Computed values

PBE0 run on α-quartz GeO2 (P3121), F on O's site next to F on O's site finished: (+2/0) thermodynamic transition level above the valence band edge = 3.53 eV, (0/−2) thermodynamic transition level above the valence band edge = 5.76 eV